compound, space group, functional, enthalpy of formation [eV atom⁻¹]
LaIrZnSnGe, P4/nmm, r2SCAN meta-GGA, -0.70
monoclinic CaPb2UO6, "P21/c, no. 14", r2SCAN meta-GGA, -2.52